Zr$_{2}$GeSiO$_{8}$ (No. 143), uniaxially strained by -0.75% along [11$\bar{2}$0] by PBEsol → calculated minimum vertical band gap 4.716 eV
In$_{2}$GaAlO$_{6}$ (No. 8), (001)-plane biaxial strain: +3% by HSE06+D4 → calculated minimum vertical band gap 2.731 eV